When the reaction Ru(hfac)2(CO)* → Ru(hfac)2* + CO* on Ru(0001) (hfac: hexafluoroacetylacetonate) is calculated with r2SCAN+rVV10//rev-vdW-DF2 (remark: the same calculation in rev-vdW-DF2 missed its lab check; a much lower path may exist), the transition-state energy relative to the adsorbed reactant is 1.98 eV.
We ran r2SCAN+rVV10//rev-vdW-DF2 on the reaction CHNH* → CNH* + H* on Mo(111) (remark: the same calculation in rev-vdW-DF2 missed its lab check) and found that its transition-state energy relative to the adsorbed reactant is 0.32 eV.